compound  space group  method  result
K8SrTe6  #121  r2SCAN+rVV10  imaginary part of the interband dielectric function at 3 eV 0.33; imaginary part of the interband dielectric function at 5 eV 6.7
K2PtI6  #128  r2SCAN+rVV10 shifted to the HSE06 gap  n(E ⊥ c) at 589 nm 3.29; refractive index n in the crystallographic c direction at λ = 589 nm 3.35
TaRu3  #44  r2SCAN  shortest Ta–Ru distance 2.67 Å; shortest Ru–Ru distance 2.70 Å
CuSbOSe  Pmc21  HSE06  theoretical Eg 1.3 eV